Calculated properties

compound & space group & case & theory & remark & result \\
\hline
Cu diffusion along the coincidence interface of Ru(0001) with TiN(001) & - & matched at 16:11 surface cells, rotated by 4.3°, TiN strained by 3.1% and -0.2% & r²SCAN & this method missed its lab check; an idealized interface & migration energy of the Cu–vacancy pair on Ru sites along [2-1-10] 2.84 eV; migration energy of the Cu–vacancy pair on Ru sites along [01-10] 2.84 eV \\
SiO$_2$/Si(001) & - & O atom (bonded to 2 Si at 1.63 to 1.64 Å with an angle of 149°; 1.6 Å from the defect's centre; 0.7 Å into the Si from the interface) at a Si dangling bond (backed by two Si and one O) (charge 0; spin moment 1 μB; 1.3 Å into the Si from the interface) in a stack & PBEsol ΔSCF on HSE06 geometries & atoms' shifts narrowly missed their lab check; one small model of the interface; includes this model's interface dipole & O 1s ΔBE (initial-state part, ref. mean BE inside a-SiO$_2$ without the defect) 0.01 eV; ΔBE(O 1s), final-state component, w.r.t. avg. BE inside defect-free a-SiO$_2$ -1.53 eV \\
vacancy-compensated Sr-doped Pca2₁ ZrO$_2$, Sr on 6.25% of cation sites and vacancies on 3.12% of O sites & - & on a (111) polar-phase template at -2% epitaxial strain, in its own energetically favored orientation, one Zr$_{30}$Sr$_2$O$_{62}$ quasirandom configuration & LDA & not checked against measurements & shortest lattice parameter of the pseudocubic cell 5.027 angstrom; middle pseudocubic lattice parameter 5.075 angstrom; pseudocubic long-axis length 5.160 angstrom \\
low-density a-InGaZnO$_4$ (ρ = 5.53 g/cm³) & - & O atom (neighbours Ga at 1.81 Å (which has 4 O), Ga at 1.86 Å (3 O), In at 2.14 Å (6 O); 3.06 Å from the defect) at an O vacancy (charge 0; the missing O was bonded to 1 Ga and 2 Zn; nearest metals Ga at 1.4 Å, Zn at 1.8 Å, Ga at 2.9 Å, Zn at 3.1 Å and Ga at 3.8 Å), 1 eV smearing, energy calibration from the experimental ZnO peak position & r2SCAN with a full core hole & such values missed their lab check; a learned potential made the glass & O K-edge XANES onset energy at σ = 0.25 Mb 532.36 eV; O K-edge absorption centroid position in the 528–548 eV window 538.95 eV; position of the 1st of 3 absorption peaks at the O K edge 533.7 eV; E$_{peak}$ (O K-edge XAS, 2nd of 3 peaks) 538.4 eV; energy position of peak 3 of 3 in the O K-edge absorption spectrum 545.2 eV \\
bare θ-TaN(0001), ending in Ta & - & surface Ta atom (bonded to 3 N, and to O and C of the adsorbate; level with the adsorbate-free surface's top heavy atom; Ta-N 2.22 to 2.26 Å, Ta-adsorbate O 2.22 Å, Ta-adsorbate C 2.25 Å) beside reacted acetic acid (split into C2H3O (on Ta), O (on Ta) and H (on Ta)), at a coverage of 1.12/nm² & r2SCAN on r2SCAN+rVV10 geometries & the surface is metastable, as it has a lower form; other products may be lower & initial-state Bader charge of Ta (no core hole) 1.08 e; Bader charge of Ta with the core hole (hole charge included) 0.51 e \\
otherwise clean Si(001)-2×1, with one Ge atom just under the site & - & reaction GeH3* → GeH2* + H* (decomposition of an adsorbed fragment; the group's H moves to a surface Si atom that is two bonds from its site) at the two atoms of one dimer (Si-GeH3 and Si-H), 2.36 nm² cell & rev-vdW-DF2//r2SCAN+rVV10 & not checked against measurements & reaction energy 0.43 eV; reaction energy to the product, at the best site found -0.99 eV \\
bare MgO(100) & - & reaction Mg* + 2 HCl(g) + 2 PEt3(g) → Mg vacancy holding 2 H + MgCl2(PEt3)2(g) at a top Mg atom (originally bonded to 5 O), 1.41 nm² cell & r2SCAN+rVV10 & not checked against measurements & overall reaction energy per removed atom -1.33 eV \\
amorphous GaZnO_x (Ga/Zn = 1/1) & - & Ga atom (bonded to 4 O at 1.79 to 1.92 Å), non-defective cell, melt-quench realization 6 & HSE06 on r2SCAN geometries & such values missed their lab check; a learned potential made the glass & C_Q(⁷¹Ga) -26.2 MHz \\
C on Si's site with added F near the interface of nitrided SiO2 on the polar faces of 4H-SiC & - & 5.8 Å into the 4H-SiC from interface 1 (4H-SiC Si face (0001), SiO$_2$ nitrided) & HSE & one site in one model & net spin moment, q = +1 0.00 μB \\
monoclinic ZrO2 & P21/c & F on O's site next to F on O's site, charge +1, spin 1/2, on the O site with 3 Zr at a mean 2.09 Å and the O site with 3 Zr at a mean 2.09 Å, about C1 symmetry, nucleus: Zr with 7 O at 2.07 to 2.30 Å, 3.33 Å from the atom with the most spin & PBEsol on HSE06 geometries & hardly checked against measurements for such a metal; much of the isotropic part may be the PAW potential's error; the isotropic part is numerically unsure by about 3 MHz; the orbital term is left out, and may be large; the isotropic part lacks core polarization & isotropic hyperfine parameter a for zirconium-91 8.41 MHz \\
surface reaction HCOOH* → HCOO* + H* over Ir(111) at a Me-amd coverage of 2.5 per nm² & - & 1.61 nm² cell, Me-amd: N,N'-dimethylacetamidinate & rev-vdW-DF2 & this method missed its lab check on clean surfaces' barriers; the barrier may be too high, as the path starts above the reactants' lowest state; it binds differently on the clean surface; the clean surface's cell may differ in width & difference in gas-referenced transition-state energy between the covered and clean surfaces (covered − clean) -0.12 eV \\
clean Cu(100) & - & C atom (bonded to 3 H and Si; one of 3 alike) of intact adsorbed SiMe3(NMe2), at a coverage of 0.99/nm² & RPBE ΔSCF on r2SCAN+rVV10 geometries & not checked against measurements; the hole is probably overscreened in this small cell & core-level C 1s binding-energy shift (relative to C bonded to 3 H and Si in gaseous SiMe3(NMe2), after adding the adsorbate-free surface's work function) -0.81 eV \\
SiH$_4$* dissociation to SiH$_3$* and H* on the Co/Si-terminated CoSi(100) surface at a preadsorbed CH$_2$CHCH$_2$ coverage of 3.4 nm⁻² & - & simulation cell of 1.17 nm² in the surface plane & r2SCAN+rVV10//rev-vdW-DF2 & the same calculation in rev-vdW-DF2 missed its lab check on clean surfaces' barriers; the layer rearranges into a higher form than its reference, and a lower one may exist; it may split as it lands; the slab's lower magnetic state isn't used & forward activation barrier from the adsorbed reactant 0.18 eV \\
gas-phase oxidative addition of H$_2$O to IrH(PF$_3$)$_3$ to form IrH$_2$(OH)(PF$_3$)$_3$ & - & - & r2SCAN-D4//ωB97X-D3(BJ) & the same calculation in ωB97M-V missed its lab check on transition metals' reaction enthalpies & ΔH$_{rxn}$ at 298 K -32.1 kJ mol⁻¹ \\
solid Mn(C5H5)(C3F4)(CO)2 (C3F4 has SMILES FC(F)=C=C(F)F) & - & molecular crystal, space group P-1, 2 formula units per primitive cell & rev-vdW-DF2 & this method missed its lab check on differences between like compounds; this functional's sublimation energies depend on the pseudopotentials & energy of sublimation in the static-lattice approximation 96.0 kJ mol⁻¹; enthalpy change on sublimation at 298 K 90.6 kJ mol⁻¹; E$_{coh}$ (relative to isolated molecules at the in-crystal geometry) 99.9 kJ mol⁻¹; monomer relaxation energy E(optimized) − E(crystal geometry) -3.9 kJ mol⁻¹ \\
CH$_3$CH(CH$_3$)NCCH$_3$ on Al-terminated NiAl(100) & - & - & rev-vdW-DF2 & - & net adsorbate charge (Bader partitioning of the electron density) -2.16 e; ΔWF on adsorption, 1.0 nm² per adsorbate -0.45 eV; highest harmonic vibrational frequency of the adsorbate 3035 1/cm \\